With r2SCAN-L, we obtain for Ti4Fe in I4/m an E_form of -0.12 eV per atom.